According to r2SCAN with a full core hole, an O atom (neighbours In at 2.08 Å (which has 5 O), In at 2.11 Å (5 O), In at 2.14 Å (6 O)) in amorphous InGaZnO<sub>4</sub> (a-InGaZnO<sub>4</sub>) (defect-free quenched configuration #4, spectral broadening 1 eV, measured ZnO peak used as the energy calibration standard) (remark: not checked against measurements; a learned potential made the glass) has an O K-edge absorption cross section at the 1st of 4 peaks of 0.85 Mb, an O K-edge XAS intensity at the top of peak 2 of 4 (as a cross section) of 0.70 Mb, an oxygen K-edge X-ray absorption cross section at peak 3 of 4 of 0.83 Mb and a photoabsorption cross-section σ at O K-edge peak 4 of 4 of 0.36 Mb.
According to r2SCAN with a full core hole, the mean spectrum of 8 random O atoms in In-Ga-Zn oxide (amorphous, 3:1:2 metal atomic ratio) (defect-free quenched configuration #2, spectral broadening 1 eV, measured ZnO peak used as the energy calibration standard) (remark: not checked against measurements; a learned potential made the glass) has an O K-edge absorption cross section at the 1st of 2 peaks of 0.97 Mb and an O K-edge XAS intensity at the top of peak 2 of 2 (as a cross section) of 0.82 Mb.